Computed values

an independent-particle absorption spectrum with spin-orbit coupling (PBE, with HSE06's shift) predicts that Cs3Ag3Bi2 in R-3m, #166 (gap: HSE06, wavelength: 589, thickness: 500) has a calculated height of the onset of absorption above the band gap with spin-orbit coupling of 0.36 eV, a spread of the onset of absorption between polarisations with spin-orbit coupling of 0.02 eV, an absorption coefficient at 589 nm with spin-orbit coupling of 30.32 per μm, a limiting solar efficiency of a film 500 nm thick with spin-orbit coupling of 20.8 %, a refractive index at 589 nm with spin-orbit coupling of 4.56 and a birefringence at 589 nm with spin-orbit coupling of 0.328.
an independent-particle absorption spectrum with spin-orbit coupling (PBE, with HSE06's shift) predicts that CsLiPtSe3 in P2_1/m, #11 (gap: HSE06, wavelength: 589, thickness: 500) has a calculated height of the onset of absorption above the band gap with spin-orbit coupling of 0.31 eV, a spread of the onset of absorption between polarisations with spin-orbit coupling of 0.27 eV, an absorption coefficient at 589 nm with spin-orbit coupling of 10.23 per μm, a limiting solar efficiency of a film 500 nm thick with spin-orbit coupling of 22.9 %, a refractive index at 589 nm with spin-orbit coupling of 3.80 and a birefringence at 589 nm with spin-orbit coupling of 0.901.